vdW-DF2 gives hexagonal SrCuSb [P6_3/mmc] (+2% equibiaxial strain in (0001)) a strain-induced change in total energy of 7.978 meV/atom and a mean biaxial stress (tension positive) of 2.079 GPa.
MACE-MPA-0 (machine-learned potential) predicts that trigonal In2AlNP2 [P3m1] has a modulus of rigidity (Hill average) of 33.93 GPa, a modulus of elasticity (Hill average) of 89.39 GPa, a single-crystal elastic constant C11 of 140.4 GPa, a single-crystal elastic constant C12 of 56.74 GPa, a single-crystal elastic constant C13 of 48.43 GPa and a single-crystal elastic constant C33 of 145.5 GPa.
DFT-r2SCAN gives monoclinic Zr2TiTaSi8 [P2] an electronic DOS in a window of about ±0.4 eV centered on the Fermi energy of 0.236 states/eV per atom.
r²SCAN+SOC predicts that Ga3AlSb4 [P3m1] (remark: doubtful: it includes the strain energy of another functional's geometry) has a formation enthalpy of -0.22 eV/atom.
DFT-r2SCAN predicts that 3C-SiC [F-43m] (+2% uniaxial strain along [001], other dimensions held) has a strain-induced change in total energy of 5.228 meV/atom and a σ_uniaxial (tensile > 0) of 8.189 GPa.
PET-OMAD-S (machine-learned potential) predicts that rhombohedral Au4InBi [R3] (remark: without LO-TO splitting) has a highest-frequency Γ mode without LO–TO splitting of 173 cm⁻¹.
DFT-PBE predicts that orthorhombic Cs3K3O2Br2 [Fmmm] has an electron band mass of 0.35 m_0.
MACE-MPA-0 (machine-learned potential) gives trigonal Ag2BiGaO4 [P-3m1] (remark: without LO-TO splitting) a highest-frequency Γ mode without LO–TO splitting of 565 cm⁻¹.
PW91 predicts that L21 VMn2Al (remark: doubtful) has a magnetic moment of 0.50 Bohr magnetons per atom. Experiment gives VMn2Al (Fm-3m) a saturation moment per atom of 0.455 μB (L2_1).
rev-vdW-DF2 predicts that trigonal VReSe4 [P-3m1] (at a pressure of 0.5 GPa) has a volume of 19.6 Å³ per atom.
DFT (LDA) predicts that monoclinic Pt2CoNiSi4 [Pm] has a D(E_F) of 0.290 states/eV per atom.
MACE-MPA-0 (machine-learned potential) gives alpha-trisilicon tetranitride a modulus of rigidity (Hill average) of 134.2 GPa, a modulus of elasticity (Hill average) of 335.3 GPa, a single-crystal elastic constant C11 of 405.3 GPa, a single-crystal elastic constant C12 of 135.1 GPa, a single-crystal elastic constant C13 of 120.6 GPa and a single-crystal elastic constant C33 of 442.7 GPa. As measured, it has a Young's modulus of 320 GPa (α, ceramic). As measured, Si3N4 (β, P63/m) has a shear modulus of 120 GPa (ceramic, sintered with 2 wt% Al2O3 and 6 wt% Y2O3, over 99.5% dense).
MACE-MPA-0 (machine-learned potential) gives orthorhombic MnCoPdNi [Pmm2] a volume of 12.9 Å³ per atom.
PBE+D3(BJ) gives Cd2SSe [P-4m2] a minimum optical phonon frequency ω_min at the Γ point (imaginary modes negative) of 44.27 cm⁻¹.
DFT-PBEsol gives rhombohedral CuInSe2 (copper indium selenide) [R3m] a minimum optical phonon frequency ω_min at the Γ point (imaginary modes negative) of 35.20 cm⁻¹.
DFT-PBE predicts that hexagonal ReMoSe4 [P-6m2] (remark: doubtful: it includes the strain energy of another functional's geometry) has a formation enthalpy of -0.37 eV/atom.